Calculated properties

[HSE06] Br7Cs2Sn2Tl (space group I4/mmm): calculated electronic band gap = 1.4 eV
[HSE06] Cs3NaCu2Cl6 (space group P-3m1): calculated electronic band gap = 3.6 eV